{"compound": "Fe8Pt6CoPd", "space_group": "P-1", "method": "r2SCAN", "remark": "doubtful: the cells may differ in a second way, such as a distortion that only some of them made, so their differences needn't come from the stated change", "density of states within about 0.4 eV of the Fermi level [states/eV per atom]": 0.515, "spin polarisation near the Fermi level [%]": -55.29, "energy of mixing from Fe4Pt3Co and Fe4Pt3Pd in the C2/m structure [meV/atom]": -1.325}
{"compound": "RaMn2O3", "space_group": "C2/m", "system": "neutral Mn vacancy, 36-atom cell", "method": "DD-PBE0", "calculated widest gap near the Fermi level [eV]": 2.167, "calculated gap between filled and empty levels [eV]": 2.167, "net spin moment of the cell [μB]": 3, "largest spin moment on one atom [μB]": 4.190}
{"compound": "KMg4Sb3", "space_group": "P4/mmm, #123", "system": "Cu_Mg, 1 out of 16", "method": "r²SCAN+D4", "remark": "doubtful", "net spin moment of the cell [μB]": 0.250, "largest spin moment on one atom [μB]": 0.045}
{"compound": "TaNbMoP3", "space_group": "P3m1", "system": "W substituting for Ta, 1 in 4", "method": "SCAN", "density of states within about 0.4 eV of the Fermi level [states/eV per atom]": 0.360}
{"compound": "Zr4NbC5", "space_group": "I4/mmm, #139", "method": "PET-OMat-S (machine-learned potential)", "elastic constant C44 [GPa]": 150.5, "Poisson's ratio (Hill average)": 0.208}
{"compound": "US2O9", "space_group": "P-1", "system": "N substituting for O (site 2 of 9), 5.56% N", "method": "PBEsol", "net spin moment of the cell [μB]": 1}
{"compound": "Mg3Pd4Al2(10-11) surface", "space_group": "P-3m1, #164", "system": "10.3 Å thick film", "method": "HSE06", "calculated band gap [eV]": 0.00}
{"compound": "CoCu4", "system": "(0001)-oriented slab, ~10 Å slab cut parallel to {111} of the cubic parent structure, with Ru occupying the outermost Cu sites", "method": "HSE06", "remark": "doubtful", "work function [eV]": 5.64}
{"compound": "Pt2Al", "space_group": "Fm-3m, #225", "system": "Ir_Pt, 1 out of 16", "method": "PBEsol", "density of states within about 0.4 eV of the Fermi level [states/eV per atom]": 0.341}
{"compound": "Be3Nb", "space_group": "R-3m, #166", "system": "vanadium atom occupying a Nb lattice site (16-fold site), 1 out of 12", "method": "r2SCAN", "lattice constant a [Å]": 4.540, "lattice constant c [Å]": 20.96, "mean distance from the doped site to its 16 nearest neighbours [Å]": 2.661, "change in volume per atom [%]": -1.165}
{"compound": "SrBi2ZrO6", "space_group": "R3, #146", "system": "neutral Va_Zr, 40 atoms per supercell", "method": "HSE06", "calculated widest gap near the Fermi level [eV]": 2.026, "calculated gap between filled and empty levels [eV]": 2.026}
{"compound": "lanthanum antimonide", "system": "(110)-oriented slab, ca. 15 Å thick", "method": "r2SCAN", "remark": "doubtful", "density of states within about 0.2 eV of the Fermi level [states/eV per atom]": 0.380}
{"compound": "ordered Sc0.375In0.375Al0.25N", "space_group": "P3m1, #156", "method": "DD-r²SCANH", "calculated widest gap near the Fermi level [eV]": 3.201, "calculated gap between filled and empty levels [eV]": 3.201}
{"compound": "purple plague (AuAl2)", "system": "vanadium atom occupying an Au lattice site, 1 out of 8", "method": "BEEF-vdW", "density of states within about 0.4 eV of the Fermi level [states/eV per atom]": 0.396}
{"compound": "TaNi14Zn", "space_group": "P4/mmm, #123", "system": "neutral O_i, 32-atom supercell, referenced to the pure elements", "method": "r2SCAN", "formation energy [eV]": -0.05}
{"compound": "Ti3MoC3", "space_group": "Cmcm, #63", "method": "LDA", "density of states within about 0.4 eV of the Fermi level [states/eV per atom]": 0.366}
{"compound": "Ba4FeCuO4F4", "space_group": "Cmmm, #65", "method": "PBEsol", "magnetic moment [μB per atom]": 0.21}
{"compound": "Sc4AlN3", "space_group": "P63/mmc, #194", "system": "Si_Al, with 25% silicon", "method": "r2SCAN", "density of states within about 0.4 eV of the Fermi level [states/eV per atom]": 0.217}
{"compound": "LiBa5Nb4O15", "space_group": "R-3m, #166", "system": "neutral Va_O (site 2 of 3), 25-atom supercell, referenced to the pure elements", "method": "HSE06", "remark": "doubtful: it includes the strain energy of another functional's geometry", "formation energy [eV]": 5.76}
{"compound": "Zr3GeO8", "space_group": "I-42m, #121", "system": "Pb_Ge, 1 out of 4", "method": "r²SCAN+rVV10", "substitution energy [eV]": 3.68}
{"compound": "hexagonal lanthanum oxide", "system": "Si_O (6-fold site), with 5.56% silicon", "method": "HSE06", "calculated gap between filled and empty levels [eV]": 0.671, "net spin moment of the cell [μB]": 2, "largest spin moment on one atom [μB]": 0.489}
{"compound": "ordered Zr2.5Ti0.5TaN", "space_group": "I4/mmm, #139", "method": "HSE06", "density of states within about 0.4 eV of the Fermi level [states/eV per atom]": 0.519}
{"compound": "cubic perovskite BaNbO3", "space_group": "Pm-3m, #221", "system": "Rh_Nb, 1 out of 7", "method": "r2SCAN", "substitution energy [eV]": 4.79}
{"compound": "ordered Cs0.5K1.5AuSb", "space_group": "Pm, #6", "system": "neutral Va_Au, 32 atoms per supercell", "method": "r2SCAN", "mean outward shift of the defect site's first shell of neighbours [Å]": -0.037, "largest shift of a host atom [Å]": 0.155}